{"formula": "gaseous Ni(EtCp)", "case": "name: (ethylcyclopentadienyl)nickel", "xc": "binary-encounter-Bethe (BEB) theory on Hartree-Fock orbitals with an ωB97M-V threshold", "remark": "not checked against measurements", "8 eV total electron ionisation (EI) cross-section [Å²]": 0.258, "10 eV total electron ionisation (EI) cross-section [Å²]": 1.10, "12 eV total electron ionisation (EI) cross-section [Å²]": 1.91}
{"formula": "zircon (ZrSiO4)", "case": "point defect Ta_Zr", "xc": "HSE06", "remark": "this method missed its lab check", "most positive stable charge [e]": 1}
{"formula": "the reaction SiH3Cl* → SiH2Cl* + H* on Si-terminated tetragonal MoSi2(112) precovered with 2.4 (CH3)3CN per nm²", "case": "1.65 nm² cell", "xc": "rev-vdW-DF2", "remark": "this method missed its lab check on clean surfaces' barriers", "reaction barrier measured from the adsorbed reactant [eV]": 0.59, "E_a,rev (from separately adsorbed products) [eV]": 1.44, "transition-state energy relative to the gas-phase reactant [eV]": 0.25}
{"formula": "carbon", "sg": "Fd-3m", "case": "point defect Zr_C, charge +1, spin 1/2, about Cs symmetry, nucleus: C with 4 C at 1.48 to 1.57 Å, 3.28 Å from the atom with the most spin, mean of 2 alike", "xc": "r2SCAN on HSE06 geometries", "remark": "in a test radical the isotropic part was over 25% off the all-electron value", "isotropic ¹³C hyperfine coupling constant [MHz]": 12.1, "anisotropic ¹³C HFC A_aniso (A∥ = A_iso + 2A_aniso) [MHz]": 0.76}